Calculated properties

At the DFT (PBE) level, Zr3TeSe3S2 (space group R3, rhombohedral) (remark: doubtful: the gap is so narrow that the bands may be inverted) shows a harmonic average of the effective mass of holes over crystal directions of 0.306 m0. At the AM05 level, lanthanum copper oxyselenide (LaCuOSe) (space group P4/nmm, tetragonal) shows a harmonic average of the effective mass of holes over crystal directions of 0.580 m0. When LaCuOSe (P4/nmm) is measured, the hole mass is 1.6 m_e (1.7e+21 carriers per cm³, 298 K, Mg-doped, degenerate p-type, epitaxial film, free-carrier absorption). According to DFT (PBEsol), W3MoO12 (space group P4, tetragonal) (remark: doubtful) has a harmonic average of the effective mass of holes over crystal directions of 1.775 m0. According to PBE+D3(BJ), NaBiO2 (space group P4mm, tetragonal) (remark: doubtful) has a harmonic average of the effective mass of holes over crystal directions of 1.606 m0. At the DFT (PBE) level, β-trigermanium tetranitride (space group P6_3/m, hexagonal) (remark: doubtful) shows a harmonic average of the effective mass of holes over crystal directions of 6.055 m0. According to DFT (PBE), SnPSe3 (space group P2_1/c, monoclinic) (uniaxially strained by -2% along [100]) has a harmonic average of the effective mass of holes over crystal directions of 0.835 m0, a strain energy per atom of 1.397 meV per atom and a σ (uniaxial, tension positive) of -0.793 GPa. According to DFT (PBEsol), Sn3GeO8 (space group C2/m, monoclinic) (under biaxial strain of -1.5% in the (001) plane) has a harmonic average of the effective mass of holes over crystal directions of 1.843 m0, a strain energy per atom of 4.717 meV per atom and a mean biaxial stress (tension positive) of -4.169 GPa. At the r2SCAN meta-GGA level, InGaAl3N5 (space group R3m) (+1% biaxial strain in the (0001) plane) shows a harmonic average of the effective mass of holes over crystal directions of 0.716 m0. At the DFT (PBEsol) level, ZnCr2O2Se2 (space group Cm) (spins ferromagnetic) (remark: doubtful: the gap is so narrow that the bands may be inverted) shows a harmonic average of the effective mass of holes over crystal directions of 1.555 m0. According to PBE+D3(BJ), Mo4SSe7 (space group P3m1, trigonal) has a harmonic average of the effective mass of holes over crystal directions of 1.070 m0. At the DFT-LDA level, Sn3SiO8 (space group Cmmm, orthorhombic) (under an applied pressure of 15 GPa) shows a harmonic average of the effective mass of holes over crystal directions of 1.444 m0. According to LAK, CsKBrI (space group P4mm, tetragonal) has a harmonic average of the effective mass of holes over crystal directions of 1.417 m0. At the revPBE level, HgMgC2O6 (space group R-3, rhombohedral) (remark: doubtful) shows a harmonic average of the effective mass of holes over crystal directions of 2.646 m0. At the LAK level, TiC3O8 (space group C2/m) (remark: doubtful) shows a harmonic average of the effective mass of holes over crystal directions of 0.696 m0. At the r2SCAN meta-GGA level, Cu2ScAlO4 (space group C2/m, monoclinic) (remark: doubtful) shows a harmonic average of the effective mass of holes over crystal directions of 5.322 m0. According to DFT (PBE), rutile manganous fluoride (remark: doubtful) has a harmonic average of the effective mass of holes over crystal directions of 3.243 m0.